Calculated properties

When KSmO$_2$ (P6$_3$/mmc, #194) is calculated with PBEsol, harmonic, the lowest non-acoustic phonon frequency at Γ using the PBEsol functional (negative values denote imaginary modes) is 40 cm⁻¹, the PBEsol maximum zone-center phonon frequency without the nonanalytic term is 465 cm⁻¹, the lowest phonon frequency at cell-doubling q-points (PBEsol, negative if imaginary) is 27 cm⁻¹, the largest imaginary phonon frequency from PBEsol (shown as negative, 0 if none) is 0 cm⁻¹, the maximum phonon frequency (PBEsol) is 499 cm⁻¹ and the PBEsol mean phonon frequency ⟨ω⟩ is 240 cm⁻¹.